Within PBEsol, Al3In3Ga2P2As6 (Cm) is found to have a conduction-band effective mass of 0.06 m₀. Within vdW-DF-C09, KTlLiRhF6 (F-43m) is found to have a conduction-band effective mass of 2.04 m₀. Sc2NbVO8 (Amm2) was studied in GAM, where its conduction-band effective mass equals 1.55 m₀. WMoS3Te (Cm) was studied in r²SCAN, where its conduction-band effective mass equals 0.56 m₀. ZnHfO3 (R-3) was studied in rMS-RPBEl, where its conduction-band effective mass equals 0.41 m₀. Within HSE06+D3(BJ), GeS2 (germanium disulphide) (P42/nmc) is found to have a conduction-band effective mass of 0.24 m₀. Within r²SCAN, Pb2MgN6Ge6O6 (R-3) is found to have a conduction-band effective mass of 1.23 m₀. Mg2CdZn2Te5 (I-4m2) was studied in LDA, where its conduction-band effective mass equals 0.10 m₀. BeCdSe2 (Pna21) was studied in LDA, where its conduction-band effective mass equals 0.15 m₀. Mg2Cd2AsSe2I (P1) was studied in r²SCAN, where its conduction-band effective mass equals 0.17 m₀. Within LDA, Cs4Sn3PbBr12 (I4/m) is found to have a conduction-band effective mass of 0.16 m₀. Within r²SCAN, Cs2OsO4 (I-42m) (remark: doubtful: two programs disagree under PBEsol) is found to have a conduction-band effective mass of 3.46 m₀.